Relaxed structures from a DFT study of these cases:
- an N dangling bond (backed by two Si) with added H near the interface of Si3N4 on Si(001)
- an N dangling bond (backed by two Si) near the interface of Si3N4 on Si(001)

They can include metastable forms and reference structures, such as a clean host or a free molecule. Learned potentials proposed many of the starting structures, and made any amorphous part.

A periodic cell (H17N72Si163, charge -1), relaxed in r2SCAN:
252
Lattice="11.5491 0 0 0 11.5491 0 0.5542 0.4135 28.1478" pbc="T T T"
N 6.869 3.521 0.026
Si 6.561 8.939 0.013
N 11.411 5.015 0.094
N 6.56 10.627 0.111
H 0.107 5.985 0.256
N 4.043 3.919 0.462
N 4.16 0.214 0.562
Si 9.713 0.451 0.784
Si 9.923 4.553 0.968
Si 9.715 8.467 0.96
Si 2.484 3.445 1.137
Si 5.646 3.788 1.207
Si 2.554 11.508 1.225
Si 2.82 7.713 1.322
Si 5.65 11.402 1.396
Si 5.217 7.827 1.532
Si 9.967 2.361 2.208
Si 2.128 5.651 2.338
Si 9.771 6.384 2.368
Si 5.887 5.8 2.499
Si 9.633 10.2 2.478
Si 5.995 1.904 2.568
Si 2.168 9.627 2.569
Si 2.27 1.792 2.699
Si 5.72 9.669 2.918
Si 8.038 2.152 3.719
Si 0.186 6.047 3.695
Si 0.202 2.138 3.781
Si 7.876 6.041 3.765
Si 0.102 9.874 3.761
Si 3.97 5.763 3.882
Si 7.826 9.84 3.947
Si 4.149 1.92 4.049
Si 3.845 9.726 4.212
Si 0.185 4.099 5.106
Si 7.932 4.07 5.113
Si 0.17 7.917 5.137
Si 0.167 0.214 5.19
Si 7.896 0.261 5.223
Si 7.855 7.878 5.236
Si 4.05 3.918 5.297
Si 3.953 7.692 5.313
Si 4.008 0.113 5.489
Si 9.831 4.049 6.516
Si 9.812 7.852 6.549
Si 9.812 0.171 6.599
Si 2.066 4.022 6.56
Si 6.023 4.022 6.558
Si 2.025 7.839 6.609
Si 5.934 7.831 6.596
Si 2.016 0.194 6.686
Si 6.015 0.178 6.683
Si 9.817 2.141 7.919
Si 9.817 5.942 7.934
Si 2.042 2.145 7.986
Si 5.981 2.139 7.98
Si 2.058 5.925 7.955
Si 5.972 5.924 7.957
Si 5.976 9.747 7.973
Si 2.071 9.759 7.973
Si 9.81 9.76 7.951
Si 4.012 2.147 9.296
Si 7.913 2.141 9.319
Si 7.891 5.942 9.311
Si 11.717 5.927 9.335
Si 4.012 5.95 9.283
Si 7.888 9.731 9.34
Si 4.023 9.767 9.305
Si 11.692 2.14 9.355
Si 11.721 9.737 9.352
Si 4.023 0.176 10.597
Si 7.895 0.174 10.606
Si 11.725 0.162 10.635
Si 4.004 4.066 10.68
Si 7.886 4.061 10.715
Si 11.721 4.058 10.741
Si 4.02 7.838 10.699
Si 7.877 7.811 10.742
Si 11.733 7.81 10.749
Si 5.954 0.212 11.928
Si 2.116 0.188 11.968
Si 5.92 4.082 12.043
Si 9.803 11.662 11.971
Si 2.117 4.075 12.096
Si 9.804 4.073 12.092
Si 2.127 7.823 12.125
Si 5.923 7.821 12.103
Si 9.802 7.779 12.111
Si 2.155 2.097 13.35
Si 5.888 2.122 13.309
Si 9.819 2.057 13.259
Si 2.093 9.839 13.349
Si 5.986 9.859 13.286
Si 9.798 9.75 13.365
Si 2.147 5.924 13.606
Si 5.89 5.907 13.566
Si 9.805 5.917 13.601
Si 7.867 2.027 14.514
Si 11.739 2.017 14.592
Si 4.07 9.99 14.603
Si 7.865 9.722 14.695
Si 11.715 9.771 14.717
Si 4.032 2.187 14.788
Si 7.815 5.855 14.935
Si 11.769 5.923 14.991
Si 4.034 5.912 15.121
Si 7.869 11.729 15.902
Si 4.143 8.187 16.02
Si 11.656 11.72 16.021
Si 4.03 0.276 16.124
Si 7.878 3.743 16.068
Si 11.73 3.785 16.094
Si 7.766 7.863 16.192
Si 11.839 7.976 16.252
Si 4.008 3.799 16.574
H 9.624 9.784 17.103
Si 9.695 0.677 17.276
Si 9.808 3.152 17.276
Si 9.747 8.302 17.324
Si 2.358 8.664 17.409
Si 6.059 11.729 17.372
Si 2.01 11.777 17.402
Si 5.915 8.551 17.545
Si 6.187 3.226 17.639
Si 1.822 3.301 17.731
N 6.123 10.181 18.157
N 2.132 10.238 18.26
N 6.291 1.569 18.437
N 1.645 1.634 18.476
N 2.744 7.404 18.547
N 9.821 3.997 18.86
N 6.666 4.335 18.924
N 1.353 4.515 18.934
H 11.565 7.165 18.904
N 5.616 7.612 18.961
H 6.735 10.154 18.982
N 4.034 5.13 19.422
N 11.153 9.888 19.409
Si 9.941 11.145 19.39
Si 4.174 6.873 19.452
Si 1.335 7.318 19.544
Si 9.831 8.717 19.633
Si 8.235 4.077 19.657
Si 11.344 4.243 19.755
H 6.073 8.002 19.799
Si 1.254 10.141 19.791
Si 0.794 1.36 20.046
N 8.78 10.081 20.109
N 10.681 0.871 20.2
Si 6.422 1.696 20.207
Si 5.396 4.334 20.17
Si 2.489 4.898 20.255
H 10.056 1.649 20.382
N 7.841 2.619 20.593
N 1.624 8.72 20.553
N 5.12 2.734 20.687
N 0.518 2.918 20.652
N 1.725 6.316 20.82
N 1.596 11.528 20.804
H 3.981 10.138 20.898
N 9.323 7.758 20.982
N 8.405 5.043 21.074
N 4.124 7.152 21.218
N 10.956 5.055 21.263
N 5.982 0.568 21.473
Si 2.555 7.705 21.544
H 6.488 5.866 21.582
N 6.624 9.233 21.63
Si 8.269 9.229 21.584
N 5.799 5.125 21.658
Si 9.599 6.155 21.665
N 3.099 4.369 21.806
N 3.993 10.387 21.887
Si 11.253 3.478 22.035
Si 8.31 3.584 21.976
Si 4.893 1.79 22.128
Si 4.29 5.695 22.214
Si 5.749 10.508 22.21
Si 2.675 11.463 22.218
N 3.176 1.572 22.346
N 9.791 2.762 22.37
H 11.601 8.737 22.476
Si 2.511 3.098 22.822
H 11.034 11.548 22.793
N 11.317 7.958 23.058
N 2.405 8.071 23.126
N 0.826 3.036 23.211
N 8.982 9.525 23.23
N 9.293 6.407 23.407
N 8 3.797 23.693
N 8.224 0.927 23.844
N 5.445 2.029 23.797
Si 9.816 8.081 23.812
N 2.102 10.836 23.805
N 10.895 11.52 23.803
Si 9.106 2.396 23.887
N 4.221 5.93 23.92
Si 1.105 7.423 23.949
N 6.038 10.816 23.976
N 1.361 5.779 24.099
H 4.45 7.937 24.195
Si 9.227 11.056 24.156
Si 2.675 9.245 24.312
Si 6.582 0.858 24.412
N 3.082 3.514 24.369
H 0.593 5.258 24.507
Si 8.395 5.318 24.458
Si 2.829 5.187 24.741
N 4.299 8.803 24.702
Si 11.985 2.731 24.83
Si 0.8 11.529 24.762
N 7.046 6.286 24.883
Si 5.499 5.625 25.014
N 10.277 2.501 25.061
Si 4.473 2.781 25.05
Si 5.554 9.775 25.25
N 1.414 8.427 25.34
N 1.292 1.475 25.53
N 10.105 8.378 25.553
N 5.244 4.121 25.787
N 8.82 10.828 25.849
N 11.947 4.067 25.903
N 9.115 4.877 26
N 11.887 10.707 26.141
N 6.58 0.994 26.169
Si 10.303 3.711 26.237
N 3.929 1.718 26.303
N 6.992 8.827 26.28
Si 11.663 9.027 26.256
Si 8.828 9.214 26.34
Si 6.774 7.064 26.435
N 2.819 5.319 26.486
N 4.76 10.562 26.516
N 5.201 6.501 26.573
Si 2.311 1.704 26.926
Si 5.043 0.619 26.981
H 4.044 10.017 26.977
Si 8.004 11.926 27.01
Si 4.448 5.044 27.064
Si 1.42 4.56 27.154
H 10.247 3.249 27.622
Si 8.587 5.075 27.666
N 7.793 6.573 27.689
Si 12 11.068 27.814
N 9.028 1.318 27.896
N 2.06 3.166 27.936
H 2.988 8.311 28.041
N 11.607 9.243 28.029
N 2.04 11.873 27.989
H 7.76 2.965 28.112
H 8.394 7.303 28.06
N 8.846 8.992 28.057

A periodic cell (H17N72Si163, charge -1), relaxed in HSE06:
252
Lattice="11.5491 0 0 0 11.5491 0 0.5542 0.4135 28.1478" pbc="T T T"
N 6.872 3.528 0.039
Si 6.55 8.939 0.006
N 11.416 5.001 0.117
N 6.546 10.626 0.113
H 0.088 5.98 0.248
N 4.044 3.934 0.469
N 4.152 0.217 0.566
Si 9.701 0.452 0.79
Si 9.921 4.549 0.975
Si 9.708 8.476 0.955
Si 2.49 3.453 1.141
Si 5.645 3.796 1.212
Si 2.548 11.515 1.227
Si 2.824 7.717 1.348
Si 5.64 11.402 1.397
Si 5.218 7.831 1.547
Si 9.959 2.361 2.213
Si 2.13 5.652 2.347
Si 9.773 6.389 2.367
Si 5.888 5.805 2.508
Si 9.631 10.204 2.481
Si 5.989 1.907 2.57
Si 2.17 9.638 2.581
Si 2.269 1.799 2.703
Si 5.717 9.675 2.926
Si 8.032 2.155 3.724
Si 0.185 6.051 3.699
Si 0.198 2.143 3.784
Si 7.878 6.047 3.77
Si 0.101 9.88 3.766
Si 3.97 5.769 3.888
Si 7.825 9.847 3.952
Si 4.147 1.927 4.055
Si 3.845 9.737 4.223
Si 0.181 4.104 5.109
Si 7.93 4.074 5.117
Si 0.17 7.923 5.14
Si 0.165 0.221 5.194
Si 7.895 0.267 5.228
Si 7.855 7.884 5.24
Si 4.049 3.925 5.303
Si 3.953 7.699 5.316
Si 4.007 0.122 5.499
Si 9.829 4.054 6.52
Si 9.811 0.177 6.604
Si 2.063 4.029 6.564
Si 6.022 4.029 6.563
Si 2.025 7.846 6.612
Si 5.933 7.838 6.6
Si 9.812 7.858 6.553
Si 2.013 0.202 6.691
Si 6.015 0.185 6.689
Si 9.815 2.147 7.924
Si 9.815 5.948 7.938
Si 5.98 2.146 7.986
Si 2.04 2.153 7.992
Si 2.056 5.932 7.959
Si 5.971 5.931 7.96
Si 2.07 9.766 7.977
Si 5.975 9.754 7.978
Si 9.809 9.765 7.955
Si 7.912 2.149 9.324
Si 4.011 2.154 9.301
Si 7.89 5.949 9.315
Si 11.715 5.935 9.339
Si 4.011 5.958 9.287
Si 7.887 9.737 9.345
Si 4.022 9.773 9.309
Si 11.69 2.148 9.36
Si 11.72 9.743 9.357
Si 4.021 0.183 10.601
Si 7.893 0.181 10.61
Si 11.722 0.169 10.639
Si 4.003 4.074 10.684
Si 7.885 4.068 10.72
Si 11.719 4.065 10.745
Si 4.019 7.845 10.704
Si 7.875 7.817 10.747
Si 11.73 7.818 10.754
Si 5.952 0.219 11.932
Si 2.114 0.195 11.971
Si 5.918 4.089 12.048
Si 9.8 11.669 11.976
Si 2.116 4.082 12.099
Si 9.802 4.082 12.096
Si 2.125 7.829 12.129
Si 5.921 7.827 12.109
Si 9.799 7.787 12.117
Si 5.887 2.129 13.314
Si 9.818 2.066 13.263
Si 5.986 9.866 13.291
Si 2.153 2.104 13.352
Si 2.091 9.847 13.351
Si 9.794 9.759 13.369
Si 2.144 5.93 13.609
Si 5.889 5.914 13.572
Si 9.802 5.925 13.606
Si 7.866 2.037 14.518
Si 11.736 2.027 14.594
Si 4.068 9.997 14.604
Si 7.864 9.731 14.704
Si 11.713 9.779 14.719
Si 4.03 2.192 14.791
Si 7.814 5.862 14.943
Si 11.766 5.931 14.995
Si 4.031 5.913 15.124
Si 7.867 11.741 15.908
Si 4.138 8.192 16.018
Si 11.655 11.729 16.02
Si 4.029 0.282 16.128
Si 7.872 3.747 16.077
Si 11.726 3.792 16.099
Si 7.767 7.873 16.198
Si 11.837 7.986 16.254
Si 4.004 3.802 16.577
H 9.628 9.811 17.104
Si 9.698 0.684 17.275
Si 9.804 3.155 17.283
Si 9.75 8.326 17.327
Si 2.353 8.673 17.408
Si 6.056 11.737 17.378
Si 2.007 11.785 17.403
Si 5.907 8.558 17.544
Si 6.181 3.225 17.649
Si 1.817 3.304 17.736
N 6.123 10.186 18.151
N 2.128 10.245 18.255
N 6.284 1.575 18.448
N 1.643 1.64 18.474
N 2.739 7.409 18.542
N 9.815 3.997 18.864
N 6.659 4.335 18.93
N 1.346 4.515 18.939
H 11.564 7.187 18.887
N 5.601 7.622 18.958
H 6.728 10.157 18.978
N 4.028 5.133 19.422
N 11.159 9.888 19.404
Si 9.951 11.146 19.386
Si 4.162 6.877 19.452
Si 1.333 7.327 19.537
Si 9.838 8.723 19.64
Si 8.229 4.08 19.663
Si 11.339 4.242 19.759
H 6.061 8.005 19.794
Si 1.258 10.148 19.787
Si 0.798 1.364 20.043
N 8.796 10.085 20.113
N 10.69 0.873 20.19
Si 6.415 1.713 20.215
Si 5.389 4.34 20.175
Si 2.482 4.907 20.255
H 10.066 1.645 20.393
N 1.627 8.725 20.547
N 7.834 2.632 20.602
N 5.114 2.743 20.699
N 0.515 2.92 20.655
N 1.714 6.323 20.815
N 1.604 11.534 20.799
H 3.975 10.13 20.924
N 9.326 7.768 20.99
N 8.403 5.051 21.077
N 4.112 7.153 21.216
N 10.948 5.054 21.266
N 5.98 0.586 21.483
Si 2.545 7.706 21.542
H 6.483 5.871 21.58
Si 8.275 9.243 21.587
N 6.633 9.26 21.632
N 5.792 5.136 21.656
Si 9.597 6.162 21.672
N 3.093 4.379 21.806
N 3.998 10.405 21.904
Si 11.249 3.481 22.037
Si 8.313 3.594 21.98
Si 4.889 1.798 22.139
Si 4.282 5.699 22.211
Si 5.753 10.526 22.217
Si 2.674 11.475 22.221
N 3.173 1.583 22.35
N 9.788 2.762 22.37
H 11.598 8.72 22.471
Si 2.507 3.109 22.823
H 11.022 11.565 22.806
N 11.313 7.95 23.06
N 2.397 8.079 23.124
N 0.824 3.051 23.214
N 8.987 9.537 23.231
N 9.281 6.418 23.411
N 8.008 3.806 23.694
N 5.439 2.032 23.807
Si 9.812 8.09 23.81
N 2.089 10.851 23.8
N 10.884 11.539 23.814
N 8.222 0.938 23.862
Si 9.109 2.404 23.891
N 4.218 5.933 23.919
Si 1.103 7.429 23.955
N 6.042 10.822 23.984
N 1.365 5.789 24.118
H 4.43 7.95 24.209
Si 9.221 11.064 24.166
Si 2.663 9.262 24.304
Si 6.579 0.864 24.423
N 3.077 3.517 24.372
H 0.604 5.268 24.535
Si 8.395 5.324 24.464
Si 2.833 5.19 24.749
N 4.285 8.822 24.705
Si 11.99 2.747 24.834
Si 0.792 11.544 24.765
N 7.041 6.281 24.895
Si 5.491 5.63 25.017
N 10.283 2.523 25.059
Si 4.466 2.782 25.057
N 1.403 8.448 25.333
Si 5.549 9.783 25.254
N 1.29 1.486 25.536
N 10.099 8.393 25.55
N 5.23 4.127 25.789
N 11.948 4.078 25.911
N 8.807 10.831 25.854
N 9.116 4.888 26.007
N 11.881 10.723 26.142
N 6.573 0.998 26.178
Si 10.305 3.723 26.242
Si 11.651 9.047 26.248
N 3.925 1.716 26.308
N 6.985 8.828 26.284
Si 8.819 9.219 26.342
Si 6.769 7.064 26.44
N 2.817 5.322 26.494
N 4.763 10.562 26.526
N 5.195 6.503 26.572
Si 2.31 1.708 26.933
Si 5.041 0.619 26.988
H 4.039 10.021 26.975
Si 7.994 11.927 27.018
Si 4.444 5.047 27.067
Si 1.423 4.559 27.164
H 10.238 3.247 27.627
Si 8.584 5.082 27.67
N 7.784 6.577 27.697
Si 11.99 11.077 27.816
N 9.016 1.315 27.907
N 2.069 3.17 27.943
N 11.593 9.259 28.02
N 2.029 11.881 27.997
H 7.762 2.974 28.125
H 8.385 7.311 28.059
H 2.99 8.313 28.07
N 8.836 8.993 28.056

A periodic cell (H17N72Si163, charge +1), relaxed in HSE06:
252
Lattice="11.5491 0 0 0 11.5491 0 0.5542 0.4135 28.1478" pbc="T T T"
N 6.882 3.523 0.041
N 11.433 4.985 0.131
N 6.562 10.625 0.12
H 0.072 5.975 0.219
N 4.049 3.919 0.468
N 4.158 0.206 0.568
Si 9.712 0.433 0.78
Si 9.711 8.469 0.936
Si 9.929 4.535 0.965
Si 2.496 3.435 1.13
Si 5.649 3.788 1.206
Si 2.553 11.509 1.221
Si 2.824 7.71 1.345
Si 5.646 11.395 1.393
Si 5.221 7.827 1.538
Si 9.959 2.347 2.223
Si 2.133 5.645 2.349
Si 9.773 6.381 2.372
Si 5.889 5.799 2.504
Si 9.635 10.179 2.493
Si 5.994 1.901 2.572
Si 2.168 9.625 2.586
Si 2.273 1.793 2.71
Si 5.718 9.661 2.928
Si 8.035 2.146 3.727
Si 0.188 6.036 3.693
Si 0.204 2.133 3.783
Si 7.88 6.039 3.766
Si 0.099 9.871 3.765
Si 3.974 5.758 3.887
Si 7.821 9.844 3.954
Si 4.154 1.919 4.054
Si 3.843 9.736 4.221
Si 0.182 4.098 5.116
Si 7.932 4.069 5.12
Si 0.17 7.912 5.144
Si 0.165 0.214 5.198
Si 7.899 0.262 5.233
Si 7.858 7.875 5.243
Si 4.051 3.916 5.309
Si 3.962 7.686 5.317
Si 4.01 0.113 5.505
Si 9.832 4.045 6.522
Si 9.812 0.171 6.605
Si 2.066 4.021 6.566
Si 6.028 4.021 6.564
Si 2.025 7.847 6.607
Si 5.938 7.834 6.6
Si 9.812 7.853 6.552
Si 2.013 0.198 6.69
Si 6.019 0.178 6.689
Si 9.816 2.138 7.927
Si 9.816 5.942 7.938
Si 2.041 2.145 7.993
Si 5.982 2.135 7.985
Si 2.062 5.928 7.958
Si 5.972 5.921 7.961
Si 5.979 9.749 7.978
Si 2.075 9.766 7.975
Si 9.813 9.763 7.955
Si 4.014 2.149 9.296
Si 7.913 2.142 9.322
Si 7.895 5.944 9.314
Si 11.715 5.935 9.336
Si 4.014 5.956 9.282
Si 7.892 9.73 9.342
Si 4.025 9.765 9.304
Si 11.69 2.143 9.358
Si 11.72 9.738 9.353
Si 4.024 0.176 10.591
Si 7.894 0.172 10.606
Si 11.729 0.165 10.633
Si 4.003 4.067 10.674
Si 7.883 4.056 10.715
Si 11.722 4.059 10.739
Si 4.022 7.842 10.696
Si 7.879 7.814 10.741
Si 11.738 7.82 10.75
Si 5.951 0.212 11.925
Si 2.119 0.189 11.964
Si 5.918 4.088 12.039
Si 9.803 11.665 11.97
Si 2.118 4.081 12.088
Si 9.802 4.079 12.092
Si 2.133 7.822 12.124
Si 5.923 7.818 12.099
Si 9.805 7.781 12.112
Si 2.154 2.103 13.333
Si 5.883 2.123 13.298
Si 9.816 2.06 13.258
Si 2.095 9.841 13.342
Si 5.992 9.854 13.275
Si 9.803 9.757 13.358
Si 2.148 5.926 13.598
Si 5.891 5.908 13.56
Si 9.806 5.922 13.598
Si 7.854 2.035 14.518
Si 11.745 2.026 14.586
Si 4.076 9.986 14.602
Si 7.863 9.724 14.694
Si 11.723 9.77 14.716
Si 4.026 2.198 14.782
Si 7.814 5.858 14.934
Si 11.774 5.924 14.987
Si 4.034 5.901 15.114
Si 7.883 11.728 15.893
Si 4.145 8.172 16.004
Si 11.652 11.729 16.002
Si 4.037 0.283 16.101
Si 7.877 3.747 16.072
Si 11.729 3.791 16.09
Si 7.782 7.869 16.183
Si 11.84 7.978 16.244
Si 4.007 3.803 16.573
H 9.623 9.809 17.086
Si 9.705 0.683 17.276
Si 9.809 3.156 17.28
Si 9.757 8.327 17.33
Si 2.368 8.667 17.404
Si 6.059 11.735 17.385
Si 2.017 11.783 17.402
Si 5.911 8.548 17.541
Si 6.186 3.225 17.649
Si 1.82 3.303 17.733
N 6.11 10.18 18.139
N 2.13 10.241 18.236
N 6.289 1.57 18.439
N 1.644 1.635 18.458
N 2.748 7.404 18.531
N 9.82 3.994 18.856
N 6.664 4.331 18.924
N 1.35 4.511 18.93
H 11.575 7.184 18.87
N 5.61 7.614 18.951
H 6.547 10.148 19.065
N 4.032 5.125 19.412
Si 4.169 6.867 19.449
N 11.169 9.886 19.385
Si 9.96 11.141 19.388
Si 1.34 7.321 19.529
Si 9.846 8.723 19.643
Si 8.235 4.077 19.66
Si 11.344 4.239 19.757
H 6.076 7.987 19.789
Si 1.265 10.145 19.783
Si 0.806 1.362 20.043
N 8.813 10.086 20.118
N 10.699 0.877 20.174
Si 6.424 1.71 20.219
Si 5.393 4.334 20.174
Si 2.488 4.899 20.252
H 10.074 1.643 20.398
N 1.638 8.72 20.534
N 7.843 2.628 20.594
N 5.118 2.736 20.691
N 0.527 2.919 20.652
N 1.719 6.317 20.805
N 1.614 11.531 20.788
H 3.973 10.107 20.93
N 9.331 7.763 20.983
N 8.409 5.047 21.072
N 4.118 7.146 21.208
N 10.954 5.049 21.261
N 5.984 0.58 21.479
Si 2.55 7.699 21.536
H 6.49 5.863 21.578
Si 8.279 9.239 21.583
N 6.635 9.263 21.605
N 5.796 5.13 21.652
Si 9.602 6.158 21.667
N 3.099 4.373 21.801
N 4.002 10.398 21.904
Si 11.255 3.477 22.035
Si 8.319 3.589 21.977
Si 4.891 1.793 22.135
Si 4.287 5.693 22.21
Si 5.756 10.521 22.213
Si 2.68 11.47 22.219
N 3.176 1.578 22.344
N 9.794 2.755 22.364
H 11.602 8.722 22.475
Si 2.51 3.104 22.821
H 11.026 11.558 22.803
N 11.315 7.943 23.053
N 2.4 8.072 23.117
N 0.828 3.046 23.213
N 8.985 9.529 23.228
N 9.284 6.413 23.405
N 8.013 3.801 23.689
N 5.442 2.024 23.803
Si 9.815 8.082 23.804
N 2.091 10.844 23.795
N 10.887 11.532 23.81
N 8.226 0.932 23.857
Si 9.112 2.398 23.885
N 4.222 5.927 23.918
Si 1.106 7.42 23.948
N 6.048 10.814 23.98
N 1.369 5.781 24.114
H 4.429 7.94 24.215
Si 9.224 11.059 24.16
Si 2.665 9.255 24.297
Si 6.584 0.857 24.416
N 3.08 3.51 24.371
H 0.604 5.26 24.525
Si 8.397 5.321 24.456
Si 2.836 5.183 24.746
N 4.286 8.816 24.705
Si 11.992 2.739 24.832
Si 0.795 11.536 24.759
N 7.044 6.278 24.893
Si 5.495 5.622 25.014
N 10.283 2.517 25.059
Si 4.471 2.775 25.052
Si 5.551 9.776 25.248
N 1.407 8.439 25.326
N 1.291 1.477 25.535
N 10.102 8.385 25.545
N 5.236 4.118 25.787
N 11.949 4.068 25.915
N 8.815 10.826 25.852
N 9.118 4.889 26.003
N 11.886 10.713 26.139
N 6.58 0.99 26.176
Si 10.303 3.721 26.236
Si 11.655 9.035 26.237
N 3.931 1.708 26.307
N 6.99 8.823 26.284
Si 8.824 9.213 26.333
Si 6.771 7.057 26.438
N 2.821 5.312 26.494
N 4.777 10.551 26.533
N 5.198 6.494 26.574
Si 2.314 1.699 26.924
Si 5.047 0.612 26.981
H 4.033 10.018 26.959
Si 8.002 11.921 27.009
Si 4.449 5.037 27.062
Si 1.429 4.548 27.16
H 10.22 3.254 27.629
Si 8.585 5.082 27.662
N 7.782 6.574 27.704
Si 12.001 11.058 27.809
N 9.028 1.303 27.911
N 2.073 3.157 27.943
N 11.602 9.245 28.016
N 2.032 11.874 28
H 7.763 2.968 28.113
H 8.39 7.308 28.056
H 2.983 8.302 28.069
N 8.841 8.99 28.052
Si 7.107 9.349 28.142
